At the r2SCAN-D4//ωB97X-D3(BJ) level, the bimolecular gas-phase exchange SiH(OCH3)3 + AlH3 → SiH2(OCH3)2 + AlH2(CH3O) (remark: not checked against measurements; the saddle lies below the separated products) shows an enthalpy of the singlet transition state relative to the separated reactants at 298 K of -49.0 kJ mol⁻¹. According to PW6B95-D3(BJ)//ωB97X-D3(BJ), the gas-phase insertion NbH3Cp2 + SiF2 → NbH2(SiHF2)Cp2 (remark: the same calculation in ωB97M-V missed its lab check on activation energies) has an enthalpy of the singlet transition state relative to the separated reactants at 298 K of -23.8 kJ mol⁻¹. At the PBE0-D3(BJ)//ωB97X-D3(BJ) level, the gas-phase insertion NiCl2 + SiCl2 → Ni(SiCl3)Cl (remark: the same calculation in ωB97M-V missed its lab check on activation energies; spin-contaminated) shows an enthalpy of the singlet transition state relative to the separated reactants at 298 K of -29.4 kJ mol⁻¹. At the PBE0-D3(BJ)//ωB97X-D3(BJ) level, the gas-phase protolysis HfCl3F + HCl → HfCl4 + HF (remark: the same calculation in ωB97M-V missed its lab check on activation energies; the saddle lies below the separated products) shows an enthalpy of the singlet transition state relative to the separated reactants at 298 K of 13.9 kJ mol⁻¹. According to PW6B95-D3(BJ)//ωB97X-D3(BJ), the gas-phase abstraction Cu(acac)2 + O → Cu(CH3C(O)CHC(CH2)O)(acac) + OH (acac: acetylacetonate) (remark: the same calculation in ωB97M-V missed its lab check on activation energies) has a Δ‡H at 298 K (doublet PES, referenced to separated reactants) of 88.8 kJ mol⁻¹. At the ωB97M-V//ωB97X-D3(BJ) level, the gas-phase abstraction Ru(CH3)Cp(CO)2 + CH3 → Ru(CH2)Cp(CO)2 + CH4 (remark: this method missed its lab check on activation energies) shows a Δ‡H at 298 K (doublet PES, referenced to separated reactants) of 44.2 kJ mol⁻¹. According to PBE0-D3(BJ)//ωB97X-D3(BJ), the reaction of Cu(iPr-amd) with Cl in the gas phase to form Cu(CH3CH(CH3)NC(CH2)NCH(CH3)CH3) + HCl (iPr-amd: N,N'-diisopropylacetamidinate) (remark: the same calculation in ωB97M-V missed its lab check on activation energies; the saddle lies below the separated products; a lower saddle may exist) has a Δ‡H at 298 K (doublet PES, referenced to separated reactants) of -38.4 kJ mol⁻¹. At the CCSD(T)//ωB97X-D3(BJ) level, the gas-phase protolysis MoO2I2 + HN(CH3)2 → MoO2(N(CH3)2)I + HI (remark: the same calculation in ωB97M-V missed its lab check on activation energies; its basis overbinds saddles with such heavy atoms, so the barrier is probably too low) shows an enthalpy of the singlet transition state relative to the separated reactants at 298 K of 29.3 kJ mol⁻¹. At the r2SCAN-D4//ωB97X-D3(BJ) level, the bimolecular gas-phase exchange IrCl3 + SiH2I2 → IrCl2I + SiH2ClI (remark: not checked against measurements; strong spin-orbit coupling is left out) shows an enthalpy barrier at 298 K with respect to the free reactants on the triplet potential energy surface of -49.7 kJ mol⁻¹. According to PBE0-D3(BJ)//ωB97X-D3(BJ), the gas-phase protolysis Ru(Me-amd)2(CO)2 + CH3OH → Ru(Me-amd)(CH3O)(CO)2 + HMe-amd (HMe-amd: N,N'-dimethylacetamidine, Me-amd: N,N'-dimethylacetamidinate) (remark: the same calculation in ωB97M-V missed its lab check on activation energies; the saddle lies below the separated products) has an enthalpy of the singlet transition state relative to the separated reactants at 298 K of 28.7 kJ mol⁻¹. According to PW6B95-D3(BJ)//ωB97X-D3(BJ), the gas-phase oxidative addition Ru(cod)(CO)2 + H2O → RuH(cod)(OH)(CO)2 (cod: 1,5-cyclooctadiene) (remark: the same calculation in ωB97M-V missed its lab check on activation energies) has an enthalpy of the singlet transition state relative to the separated reactants at 298 K of 89.0 kJ mol⁻¹. According to ωB97M-V//ωB97X-D3(BJ) (ωB97X-V for some structures), the gas-phase oxidative addition Ru(cymene) + HF → RuH(cymene)F (cymene: p-cymene) (remark: this method missed its lab check on activation energies) has an enthalpy barrier at 298 K with respect to the free reactants on the triplet potential energy surface of 27.1 kJ mol⁻¹. At the r2SCAN-D4//ωB97X-D3(BJ) level, the bimolecular oxidative-addition reaction between RhCl(CO)2(g) and HF(g) producing RhHClF(CO)2(g) (remark: the same calculation in ωB97M-V missed its lab check on activation energies) shows an enthalpy of the singlet transition state relative to the separated reactants at 298 K of 26.7 kJ mol⁻¹. According to ωB97M-V//ωB97X-D3(BJ), the gas-phase silylation Co(Me-amd)2 + SiH4 → Co(Me-amd)(SiH3) + HMe-amd (HMe-amd: N,N'-dimethylacetamidine, Me-amd: N,N'-dimethylacetamidinate) (remark: not checked against measurements; the saddle lies below the separated products) has an activation enthalpy ΔH‡ at 298 K (quartet pathway, relative to isolated reactants) of 91.5 kJ mol⁻¹. At the PBE0-D3(BJ)//ωB97X-D3(BJ) level, the bimolecular gas-phase exchange Sn(C2H5)Cl3 + Zn(C2H5)2 → Sn(C2H5)2Cl2 + Zn(C2H5)Cl (remark: not checked against measurements) shows an enthalpy of the singlet transition state relative to the separated reactants at 298 K of 16.6 kJ mol⁻¹. At the ωB97M-V//ωB97X-D3(BJ) level, the protonolysis reaction NbCl2F3(g) + HCl(g) → NbCl3F2(g) + HF(g) (remark: this method missed its lab check on activation energies; the saddle lies below the separated products) shows an enthalpy of the singlet transition state relative to the separated reactants at 298 K of 25.6 kJ mol⁻¹. At the r2SCAN-D4//ωB97X-D3(BJ) level, Ir(hfac)(CO) + CH3OH → IrH(CH3O)(hfac)(CO) (gas phase, oxidative addition) (hfac: hexafluoroacetylacetonate) (remark: the same calculation in ωB97M-V missed its lab check on activation energies) shows an enthalpy of the singlet transition state relative to the separated reactants at 298 K of -80.0 kJ mol⁻¹. According to ωB97M-V//ωB97X-D3(BJ), the protonolysis reaction B(CH3)(OCH3)2(g) + CH3OH(g) → B(OCH3)3(g) + CH4(g) (remark: this method missed its lab check on activation energies) has an enthalpy of the singlet transition state relative to the separated reactants at 298 K of 136.2 kJ mol⁻¹. At the ωB97M-V//ωB97X-D3(BJ) level, the gas-phase ligand exchange InCl3 + GeH4 → InHCl2 + GeH3Cl (remark: not checked against measurements) shows an enthalpy of the singlet transition state relative to the separated reactants at 298 K of 81.4 kJ mol⁻¹. At the ωB97M-V//ωB97X-D3(BJ) level, the gas-phase protolytic ligand exchange Si(CH3)2(N(CH3)2)(NH2) + NH3 → Si(CH3)(N(CH3)2)(NH2)2 + CH4 (remark: this method missed its lab check on activation energies) shows an enthalpy of the singlet transition state relative to the separated reactants at 298 K of 192.6 kJ mol⁻¹. At the CCSD(T)//ωB97X-D3(BJ) level, the protonolysis reaction Pt(CH3)2(CO)2(g) + CH3OH(g) → Pt(CH3O)(CH3)(CO)2(g) + CH4(g) (remark: the same calculation in ωB97M-V missed its lab check on activation energies; its basis overbinds saddles with such heavy atoms, so the barrier is probably too low) shows an enthalpy of the singlet transition state relative to the separated reactants at 298 K of 163.2 kJ mol⁻¹. At the r2SCAN-D4//ωB97X-D3(BJ) level, the bimolecular oxidative-addition reaction between Ir(CH2CHCH2)(CO)3(g) and N2H4(g) producing Ir(CH2CHCH2)(NH2)2(CO)3(g) (remark: the same calculation in ωB97M-V missed its lab check on activation energies) shows an enthalpy of the singlet transition state relative to the separated reactants at 298 K of 221.1 kJ mol⁻¹. According to RPBE//PBE0-D3(BJ), the gas-phase reaction CF2C(OH)CHC(CF3)OH → CF2CCHC(CF3)O + H2O (remark: the same calculation in ωB97M-V missed its lab check on main-group barriers) has a one-step enthalpy of activation, 298 K of 148.0 kJ mol⁻¹. At the ωB97M-V//ωB97X-D3(BJ) level, the reaction SnCl2(g) + SiHCl3(g) → Sn(SiCl3)Cl(g) + HCl(g) (remark: not checked against measurements) shows an enthalpy of the singlet transition state relative to the separated reactants at 298 K of 141.5 kJ mol⁻¹.